formula & symmetry & method & remark & bulk modulus [GPa] \\
\hline
MoNiAl & P$\bar{6}$m2 & HSE & doubtful & 164 \\
Ti$_3$Ir$_2$Ga$_3$ & P$\bar{6}$2m & PET-OMAD-S (machine-learned potential) & - & 157 \\
Sc$_2$ZnHfO$_6$ & R3 & LDA+U & - & 191 \\
SnSi$_4$C$_5$ & Imm2 & GGA-PBEsol & - & 201 \\
Cu$_3$SbS$_4$ & P$\bar{4}$3m & HSE & - & 71 \\
Sc$_3$ZnAlIn & I4/mmm & GGA-PBEsol & - & 80 \\
NbMn & Pm-3m & HSE & - & 235 \\
Zr$_2$Nb$_2$CoIrSi$_4$ & C222 & GGA-PBEsol & - & 177 \\